Computed values

compound, symmetry, case, functional, volume [Å³/atom]
GaAl3, C2/m, -3% biaxial strain in the (001) plane, PBE, 16.9